First-principles data

B2NP in R3m, (11-20) surface, d_slab = 8.7 Å | PET-OMAD-S (machine-learned potential) | surface energy γ 0.72 J/m^2
rock salt TaC, (001) surface, d_slab = 4.4 Å | PET-OMAD-S (machine-learned potential) | surface energy γ 1.79 J/m^2 [expt.: TaC (phase not stated): mean surface energy = 1.29 J/m² (1373 K)]
6R-CaSi2, (11-20) surface, d_slab = 3.9 Å | GGA-PBE | surface energy γ 0.82 J/m^2
Fe2P-type Pd2Ge, (10-10) surface, d_slab = 11.5 Å | SevenNet-l3i5 (machine-learned potential) | surface energy γ 0.98 J/m^2
Pb4SnSe5 in R-3m, (11-20) surface, d_slab = 4.3 Å | r²SCAN (remark: doubtful: it includes the strain energy of another functional's geometry) | surface energy γ 0.20 J/m^2
orthorhombic RuB2, (100) surface, d_slab = 7.1 Å | PET-MAD-S 1.6 (machine-learned potential) | surface energy γ 2.90 J/m^2
Mg2Pb in Fm-3m, (110) surface, 4.9 Å film | r²SCAN (remark: doubtful: it includes the strain energy of another functional's geometry) | surface energy γ 0.55 J/m^2
Ga3Sb2P in Imm2, (010) surface, d_slab = 6.2 Å | PBE+D3(BJ) | surface energy γ 0.74 J/m^2
Ge3SSeTe in Cm, (010) surface, 7.9 Å film | PET-OMAD-S (machine-learned potential) | surface energy γ 0.29 J/m^2
marcasite-type FeP2 in Pnnm, (010) surface, 16.9 Å film | GGA-PBE (remark: doubtful) | surface energy γ 1.69 J/m^2
TiCoCuAl in Pmm2, (110) surface, d_slab = 8.7 Å | EAM (force field) | surface energy γ 1.36 J/m^2
gamma-CuI in F-43m, (110) surface, 10.6 Å film | GGA-PBEsol | surface energy γ 0.16 J/m^2